DFT results

Within DFT (PBEsol), Si3C (Pmn21) is found to have a formation energy of 0.1 eV/atom.

Within DFT (LDA), ordered GeS0.5Se0.5 (Pmn2_1) (remark: doubtful: it includes the strain energy of another functional's geometry) is found to have a formation energy of -0.3 eV/atom.

Within PET-OMat-S (machine-learned potential), CoNiSnSi (P4mm) is found to have a formation energy of -0.1 eV/atom.

TiMoSi4 (F222) was studied in DFT (PBE) (remark: doubtful: it includes the strain energy of another functional's geometry), where its formation energy equals -0.5 eV/atom.